At the rev-vdW-DF2 level, Mo((CH3)3CNH2)((CH3)3CN)(NH2) adsorbed on Mo/N-terminated β-Mo2N(001) (remark: this method missed its lab check) shows a ΔE_form (ref. Mo(s), CH₄(g), NH₃(g), H₂(g)) of 2.40 eV.